Compound; System; Method; Intrinsic atomic orbital partial charge on tellurium [e]; Knizia IAO charge on the malonate ligand [e]; IAO charge on the oxo ligand [e]; Average net charge per OH⁻ ligand from IAO population analysis [e]; IAO charge on the most positive H [e]
TeO(C3H2O4)(OH)4²⁻ ion in water solution; "octahedral, singlet, ligand bound by 1 carboxyl O; ligand, in any protonation state: malonate"; ωB97M-V/SMD//B3LYP-D4 with no outer waters; 2.77; -1.50; -1.16; -0.53; 0.406